At the HSE12s level, CdZr2Al (space group P4/mmm, No. 123) shows a computed bandgap energy of 0.00 eV.